When a vacuum-separated ZrO2 (001) slab containing 4 cation planes and constructed from the tetragonal structure (space group P42/nmc) (hkl in the 3.6 × 3.6 × 5.2 Å cell setting, O → 2 F substitution at a coverage of 2 per 26 Å² on each surface) is calculated with r2SCAN+rVV10 (remark: not checked against measurements; the film left that phase as it relaxed, and what it became depends on the search; the k-mesh can miss a band edge), the ionisation energy (mean of both faces) is 8.03 eV, the electron affinity (mean of both faces) is 3.65 eV and the calculated band gap (counting any surface states) is 4.38 eV.
When a vacuum-separated Hf0.5Zr0.5O2 (101) slab containing 8 cation planes and constructed from the tetragonal structure (space group P42/nmc) (4 H2O adsorbed on each side of the slab per 45 Å² cell, Hf and Zr on alternating planes, indexed to a 3.6 × 3.6 × 5.2 Å bulk cell) is calculated with one-shot HSE06 on r2SCAN+rVV10 orbitals and geometries (remark: not checked against measurements; sensitive to the arrangement of H; the k-mesh can miss a band edge), the ionisation energy (mean of both faces) is 6.54 eV, the electron affinity (mean of both faces) is 0.99 eV and the calculated band gap (counting any surface states) is 5.55 eV.